Relaxed structures from a DFT study of these cases:
- MoCl5 adsorbed on a full inhibitor layer of bis(dimethylamino)dimethylsilane (bound by SiMe2(NMe2)2 → SiC4H12N* + C2H6N*; 1.3 per nm²) on bare C54-TiSi2(001)
- the reaction MoCl5 → MoCl4* + Cl* at a full inhibitor layer of bis(dimethylamino)dimethylsilane (bound by SiMe2(NMe2)2 → SiC4H12N* + C2H6N*; 1.3 per nm²) on bare C54-TiSi2(001)
- MoCl5 adsorbed on a full inhibitor layer of bis(dimethylamino)dimethylsilane (bound by SiMe2(NMe2)2 → SiC4H12N* + C2H6N*; 1.3 per nm²), less one molecule per cell, on bare C54-TiSi2(001)
- the reaction MoCl5 → MoCl4* + Cl* at a full inhibitor layer of bis(dimethylamino)dimethylsilane (bound by SiMe2(NMe2)2 → SiC4H12N* + C2H6N*; 1.3 per nm²), less one molecule per cell, on bare C54-TiSi2(001)

They can include metastable forms and reference structures, such as a clean host or a free molecule. Learned potentials proposed many of the starting structures, and made any amorphous part.

A slab (C6Cl5H18MoN2Si65Ti32, net moment 1.6 μB), relaxed in r2SCAN+rVV10 with the first 48 atoms held:
129
Lattice="12.5473 0 0 -1.763 12.492 0 0 0 22.5" pbc="T T F"
Si 4.962 0.254 6
Ti 2.242 0.781 6
Si 12.07 1.307 6
Si 9.447 1.816 6
Ti 6.727 2.342 6
Si 4.008 2.869 6
Si 1.384 3.377 6
Ti 11.212 3.904 6
Si 8.493 4.43 6
Si 5.869 4.939 6
Ti 3.15 5.465 6
Si 0.43 5.992 6
Si 10.354 6.5 6
Ti 7.634 7.027 6
Si 4.915 7.553 6
Si 2.292 8.062 6
Ti -0.428 8.588 6
Si 9.4 9.115 6
Si 6.776 9.623 6
Ti 4.057 10.15 6
Si 1.338 10.676 6
Si -1.286 11.184 6
Ti 8.542 11.711 6
Si 5.822 12.238 6
Ti 0 0 8.127
Si 9.828 0.527 8.127
Si 7.204 1.035 8.127
Ti 4.485 1.562 8.127
Si 1.765 2.088 8.127
Si 11.689 2.596 8.127
Ti 8.97 3.123 8.127
Si 6.25 3.65 8.127
Si 3.627 4.158 8.127
Ti 0.907 4.684 8.127
Si 10.735 5.211 8.127
Si 8.112 5.719 8.127
Ti 5.392 6.246 8.127
Si 2.673 6.773 8.127
Si 0.049 7.281 8.127
Ti 9.877 7.808 8.127
Si 7.158 8.334 8.127
Si 4.534 8.842 8.127
Ti 1.815 9.369 8.127
Si -0.905 9.896 8.127
Si 9.019 10.404 8.127
Ti 6.299 10.931 8.127
Si 3.58 11.457 8.127
Si 0.956 11.965 8.127
Ti 11.644 6.252 10.226
Ti 6.276 0.001 10.304
Si 3.564 0.519 10.255
Si 0.919 1.087 10.3
Ti 10.777 1.555 10.32
Si 8.057 2.062 10.283
Si 5.366 2.641 10.268
Ti 2.671 3.15 10.302
Si -0.025 3.677 10.321
Si 9.905 4.14 10.251
Ti 7.201 4.667 10.306
Si 4.49 5.171 10.267
Si 1.821 5.761 10.29
Si 8.949 6.752 10.254
Si 6.309 7.285 10.272
Ti 3.608 7.802 10.298
Si 0.873 8.321 10.265
Si 10.815 8.801 10.283
Ti 8.123 9.35 10.304
Si 5.398 9.859 10.268
Si 2.714 10.43 10.273
Ti -0.016 10.956 10.275
Si 9.86 11.483 10.278
Si 7.242 11.985 10.273
Si 5.703 1.429 12.292
Si 3.135 1.659 12.322
Si 10.242 2.94 12.337
Si 4.132 6.365 12.298
Si 3.078 9.202 12.348
Si 0.512 9.563 12.305
Si 7.592 10.781 12.331
Si 5.009 11.068 12.345
Si 7.664 3.215 12.377
Si 2.152 4.59 12.379
Si -0.422 5.089 12.413
Ti 9.428 5.421 12.388
Si 6.726 6.125 12.358
Si 11.258 7.504 12.437
Si 8.702 7.913 12.356
Ti 10.348 10.146 12.352
Si -0.584 12.337 12.358
Ti 8.396 0.703 12.497
Ti 1.397 7.105 12.53
Ti 5.842 8.605 12.466
Ti 2.257 11.685 12.463
Si 11.155 0.277 12.594
Ti 0.43 2.429 12.577
Ti 4.913 3.895 12.643
Mo 4.046 10.126 14.472
N 4.937 3.873 14.587
Cl 2.48 7.994 14.717
Cl 5.553 12.256 14.717
Si 11.555 1.039 14.838
N 0.336 2.321 14.809
Cl 5.966 8.64 14.816
Cl 2.135 11.622 14.821
H 5.251 1.795 14.886
H 4.552 5.942 14.883
H 1.936 0.927 15.021
H 11.56 3.966 15.1
H 2.395 2.628 15.189
H 0.73 4.336 15.308
H -1.262 11.548 15.297
C 1.621 1.888 15.416
H 9.607 2.562 15.368
C 5.274 2.736 15.431
C 4.765 5.037 15.447
C -0.044 3.585 15.486
C 10.123 1.721 15.833
H 9.598 11.293 15.786
C 10.415 12.022 15.758
H 6.281 2.856 15.857
H 9.395 0.92 15.973
H 5.67 5.215 16.044
H 3.937 4.875 16.151
H 4.576 2.656 16.276
H 1.521 1.807 16.504
H -0.135 3.428 16.565
H 10.463 2.03 16.826
H 10.671 12.262 16.793
Cl 4.039 10.116 16.872

A slab (C6Cl5H18MoN2Si65Ti32, net moment 0.7 μB), relaxed in r2SCAN+rVV10 with the first 48 atoms held:
129
Lattice="12.5473 0 0 -1.763 12.492 0 0 0 22.5" pbc="T T F"
Si 4.962 0.254 6
Ti 2.242 0.781 6
Si 12.07 1.307 6
Si 9.447 1.816 6
Ti 6.727 2.342 6
Si 4.008 2.869 6
Si 1.384 3.377 6
Ti 11.212 3.904 6
Si 8.493 4.43 6
Si 5.869 4.939 6
Ti 3.15 5.465 6
Si 0.43 5.992 6
Si 10.354 6.5 6
Ti 7.634 7.027 6
Si 4.915 7.553 6
Si 2.292 8.062 6
Ti -0.428 8.588 6
Si 9.4 9.115 6
Si 6.776 9.623 6
Ti 4.057 10.15 6
Si 1.338 10.676 6
Si -1.286 11.184 6
Ti 8.542 11.711 6
Si 5.822 12.238 6
Ti 0 0 8.127
Si 9.828 0.527 8.127
Si 7.204 1.035 8.127
Ti 4.485 1.562 8.127
Si 1.765 2.088 8.127
Si 11.689 2.596 8.127
Ti 8.97 3.123 8.127
Si 6.25 3.65 8.127
Si 3.627 4.158 8.127
Ti 0.907 4.684 8.127
Si 10.735 5.211 8.127
Si 8.112 5.719 8.127
Ti 5.392 6.246 8.127
Si 2.673 6.773 8.127
Si 0.049 7.281 8.127
Ti 9.877 7.808 8.127
Si 7.158 8.334 8.127
Si 4.534 8.842 8.127
Ti 1.815 9.369 8.127
Si -0.905 9.896 8.127
Si 9.019 10.404 8.127
Ti 6.299 10.931 8.127
Si 3.58 11.457 8.127
Si 0.956 11.965 8.127
Si 9.897 4.123 10.244
Si 8.96 6.767 10.242
Si 10.797 8.857 10.23
Si 5.401 9.835 10.248
Ti 6.268 0.015 10.295
Si 3.571 0.503 10.266
Si 0.942 1.036 10.308
Ti 10.774 1.552 10.306
Si 8.046 2.076 10.275
Si 5.362 2.66 10.27
Ti 2.688 3.131 10.285
Si 0.024 3.59 10.258
Ti 7.2 4.683 10.298
Si 4.465 5.211 10.305
Si 1.816 5.751 10.283
Ti 11.647 6.247 10.321
Si 6.3 7.289 10.282
Ti 3.598 7.818 10.287
Si 0.884 8.336 10.299
Ti 8.114 9.362 10.307
Si 2.737 10.384 10.349
Ti 0.007 10.939 10.256
Si 9.861 11.489 10.273
Si 7.226 12.003 10.26
Si 5.694 1.453 12.291
Si 3.142 1.664 12.326
Si 10.183 2.907 12.33
Si 2.166 4.545 12.348
Si -0.409 4.753 12.302
Ti 9.429 5.423 12.338
Si 11.127 7.739 12.329
Si 8.6 7.875 12.346
Si 7.624 10.837 12.315
Si 5.024 11.051 12.258
Si 7.637 3.249 12.369
Si 6.677 6.1 12.371
Si 4.069 6.47 12.361
Si 0.492 9.597 12.372
Ti 10.31 10.171 12.351
Si -0.532 12.227 12.368
Ti 8.384 0.725 12.476
Ti 5.875 8.613 12.49
Si 3.063 9.095 12.526
Ti 2.29 11.708 12.515
Si 11.139 0.313 12.573
Ti 0.477 2.35 12.555
Ti 1.28 7.016 12.566
Ti 4.891 3.932 12.654
Mo 4.188 10.221 14.475
N 4.856 3.965 14.6
Cl 5.658 12.301 14.744
Si 11.511 1.029 14.829
N 0.396 2.181 14.799
Cl 0.84 6.875 14.796
Cl 6.183 8.829 14.844
H 5.54 1.976 14.881
H 4.07 5.918 14.897
Cl 2.356 11.783 14.893
H 1.836 0.632 15.031
H 11.799 3.962 15.069
H 2.473 2.276 15.188
H 0.993 4.155 15.263
H -1.526 11.394 15.288
C 1.624 1.625 15.416
H 9.737 2.751 15.356
C 5.356 2.89 15.444
C 0.151 3.488 15.456
C 4.468 5.075 15.459
C 10.156 1.858 15.821
H 9.316 11.315 15.775
C 10.206 11.954 15.752
H 6.297 3.185 15.931
H 9.343 1.144 15.962
H 5.327 5.433 16.043
Cl 3.197 8.829 16.043
H 4.638 2.655 16.242
H 3.695 4.757 16.173
H 1.51 1.567 16.505
H 0.048 3.359 16.539
H 10.534 2.13 16.811
H 10.488 12.161 16.788
